Calculated properties

Q: What does DFT-HSE06 give for a Ni atom occupying a Sn lattice site in rutile tin dioxide (P4₂/mnm) (charge -1, spin 3/2, about D2h symmetry, nucleus: Sn with 6 O at 2.03 to 2.09 Å, 3.68 Å from the atom with the most spin, mean of 4 alike) (remark: the ground state is unsure; the isotropic part lacks core polarization)?
A: The isotropic ¹¹⁹Sn hyperfine coupling constant A_iso is -2.01 MHz and the A_dip(¹¹⁹Sn) (A∥ = A_iso + 2A_dip) is -1.69 MHz.